crystal & system & functional & remark & segregation energy from an interstitial site in bulk CoSi (negative if bound) (most stable site) [eV] \\
\hline
interstitial O at the coincidence interface of B20 CoSi(001) with O-terminated α-quartz SiO2(0001) & A = 1.54 nm² per solute, coincidence lattice of 8:7 surface meshes, azimuthal rotation 0°, SiO2 strained by 2.9% and 1.8% & r2SCAN meta-GGA & not checked against measurements; an idealized interface, with no sites tried inside the SiO2; the partner has distorted; r2SCAN probably overstates its magnetism; may not be fully relaxed; the host has moments that may be an artifact; the interface was relaxed in a higher electronic state & -4.63 \\